crystal, symmetry, case, method, remark, result, lab value
Ba2Cs4Cl4IBr3, "Amm2, no. 38", -, DFT-r2SCAN, -, average electron effective mass 0.41 m₀, -
WV15, "Cmmm, no. 65", "neutral vacancy on the vanadium sublattice (v_V) (site 1 of 7), supercell size: 32 atoms", r²SCAN+SOC, -, "near-Fermi-level density of states (DOS, window half-width ≈ 0.4 eV) 1.489 states/eV per atom", -
AuMoV2(101) surface, "P4/nmm, no. 129", 9.0 Å thick film, BEEF-vdW, -, E_vac − E_F 4.39 eV, -
Y2Ni3B6, Cmmm, "(010) surface, 4.3 Å film", DFT-r2SCAN, -, theoretical electronic band gap 0.00 eV, -
BiSb3Se4Te2, "Cm, no. 8", -, rVV10, -, enthalpy of formation -0.21 eV atom⁻¹, -
CdCrO6I(11-20) surface, "P312, no. 149", 10.2 Å thick film, DFT-HSE06, not the ground state, theoretical electronic band gap 2.47 eV, -
Bi5GaBa2, "I4mm, no. 107", "neutral vacancy on the gallium sublattice (VGa), 32-atom simulation cell, with respect to the elemental phases", DFT-PBEsol, -, E_form 0.20 eV, -
ZnTe, P-3m1, "neutral Te-on-Zn antisite, 36-atom cell", HSE06+D3(BJ), -, theoretical largest gap near E_F 1.610 eV; theoretical energy gap between occupied and unoccupied states 1.610 eV, "undoped ZnTe (cubic, F-43m): band gap 2.2 eV (298 K)"